| Crystal | System | Functional | Remark | Electron affinity [eV] |
|---|---|---|---|---|
| GaP | sheet | DFT-PBE | - | 4.16 |
| BiSbSeTe2 | freestanding sheet | DFT-PBEsol | - | 4.50 |
| Sn2SSe3 | freestanding sheet | HSEsol | doubtful | 5.10 |
| Ga2SeS | freestanding sheet, +2% biaxial strain in its plane | HSE06@PBE | - | 3.97 |
| GaIn2Sc3Se6Te3 | freestanding sheet | hybrid DFT (HSE06) | doubtful: the step to a band edge, which was taken from another method's bands, may not hold here | 5.18 |
| WSeTe | freestanding sheet | r2SCAN+rVV10 | - | 3.62 |
| Ge2SSe | freestanding sheet, -1.2% biaxial strain in its plane | revTPSS | - | 3.38 |
| SbAlSe2Te | freestanding sheet, on the lattice of SbScSe2Te | DFT-PBE | doubtful | 4.49 |
| hafnium nitride bromide (HfNBr) | freestanding sheet | DFT-PBEsol | - | 4.07 |
| SnBrI | freestanding sheet, on the lattice of PbBrI | HSE06@PBE | doubtful | 3.93 |
| silver bromide (AgBr) | freestanding sheet, on the lattice of AgI | DFT-PBEsol | - | 4.42 |
| zirconium nitride bromide (ZrNBr) | freestanding sheet | RPBE | - | 4.65 |
| tungsten ditelluride (WTe2) | freestanding sheet | DFT-PBE | - | 3.62 |
| BiSbS3 | sheet | hybrid DFT (HSE06) | - | 5.01 |
| GaSbS3 | freestanding sheet | revTPSS | - | 4.63 |
| germanium phosphide (GeP) | freestanding sheet, +1.2% biaxial strain in its plane | DFT-PBEsol | - | 4.11 |